Computed values

At the r²SCAN+rVV10 level, the band of the antisymmetric C-H stretch of CH3 bonded to Ir (2 modes per cell) at the reacting site after the step Pt(MeCp)Me3 → Pt(MeCp)Me2* + Me* on clean Ir(111) (cell area 1.0 nm²) (remark: such values missed their lab check in r2SCAN+rVV10; other bonds also changed, which the equation doesn't show; the product may have lower forms) shows a harmonic wavenumber of the lowest mode in the band of 3078 cm⁻¹ and an upper end of the band's harmonic frequency range of 3088 cm⁻¹. At the r²SCAN+rVV10 level, the band of the antisymmetric deformation of CH3 bonded to Si (6 modes per cell) at the reacting site before the step O-SiMe3* + Si2Cl6 → O-Si(SiCl3)Cl2* + SiMe3Cl (earlier: SiMe3(NMe2) binds at O-H and loses NMe2 as HNMe2; SiCl3 = trichlorosilyl) on α-cristobalite SiO2(101) with 4.9 single silanols per nm² (1.6 nm² cell) (remark: such values missed their lab check in r2SCAN+rVV10) shows a harmonic wavenumber of the lowest mode in the band of 1434 cm⁻¹, an upper end of the band's harmonic frequency range of 1465 cm⁻¹, a harmonic wavenumber ν̃ probed by a surface-normal electric field of 1460 cm⁻¹ and a harmonic wavenumber ν̃ probed by an in-plane electric field of 1448 cm⁻¹.